When tetragonal Cu$_2$ScGe$_2$ (space group P4/nmm) is calculated with r2SCAN, the interband part of Im ε(ω) at a photon energy of 0.5 eV is 33, the interband part of Im ε(ω) at a photon energy of 0.75 eV is 31, the interband part of Im ε(ω) at a photon energy of 1 eV is 29, the interband part of Im ε(ω) at a photon energy of 1.25 eV is 31, the interband part of Im ε(ω) at a photon energy of 1.5 eV is 31 and the interband part of Im ε(ω) at a photon energy of 2 eV is 28.
We ran r2SCAN on monoclinic Au$_3$V$_2$Ta$_4$C$_3$ (space group C2/c) and found that its DOS at the Fermi level is 0.59 per eV per atom.
We ran r2SCAN on monoclinic Au$_3$Ca$_2$Ba$_2$ (space group C2/m) and found that its ⟨q$_{Bader}$⟩(Ba) is 1.22 e, its ⟨q$_{Bader}$⟩(Ca) is 1.28 e and its ⟨q$_{Bader}$⟩(Au) is -1.67 e.
We ran r²SCAN+rVV10 on rhombohedral Y$_2$SiTe (space group R$\bar{3}$m) and found that its ħω_p is 1.96 eV, its square root of the mean-square Fermi velocity is 5.84 ×10⁵ m/s, its ρλ is 76.6 ×10⁻¹⁶ Ω m², its ω$_p$,min is 1.75 eV, its maximum Drude plasma frequency is 2.05 eV and its electrical resistivity times electron mean free path (ρ·λ) for transport along the best axis is 71.2 ×10⁻¹⁶ Ω m².